With HSE06 on r²SCAN geometries, we obtain for a Ga atom (bonded to 4 O at 1.82 to 1.86 Å) in a-InGaZnO (In:Ga:Zn = 5:1:3) (no defects, quench #3) (remark: such values missed their lab check; a learned potential made the glass) a quadrupole coupling C_Q of ⁷¹Ga of -11.7 MHz.

With LAK on r²SCAN geometries, we obtain for a Ga atom (bonded to 4 O; to 5 O without the defect; 2.23 Å from the defect) at an O vacancy holding two H (charge +2; as one H on metal and a hydroxyl; the missing O was bonded to 2 In and 2 Ga; nearest metals Ga at 2.0 Å, In at 2.2 Å, Ga at 2.2 Å, In at 2.7 Å and Ga at 3.4 Å) in amorphous oxide of In and Ga in the atomic ratio 3:1 (remark: such values missed their lab check; a learned potential made the glass) a quadrupole coupling C_Q of ⁷¹Ga of 36.3 MHz.

Calculations on a Ga atom (bonded to 5 O at 1.86 to 2.03 Å) in a-InGaZnO (In:Ga:Zn = 2:1:1) (no defects, quench #4) with HSE06 on r²SCAN geometries (remark: such values missed their lab check; a learned potential made the glass) yield a quadrupole coupling C_Q of ⁷¹Ga of -6.7 MHz.

Calculations on a Ga atom (bonded to 5 O; to 6 O without the defect; 2.49 Å from the defect) at an O vacancy holding one H (charge +1; as H on metal; the missing O was bonded to 1 In, 2 Ga and 1 Zn; nearest metals Ga at 1.9 Å, Zn at 2.1 Å, In at 2.3 Å, Ga at 2.5 Å and Ga at 2.9 Å) in amorphous-phase InGaZnO₄ with LAK on r²SCAN geometries (remark: such values missed their lab check; a learned potential made the glass) yield a quadrupole coupling C_Q of ⁷¹Ga of 19.0 MHz.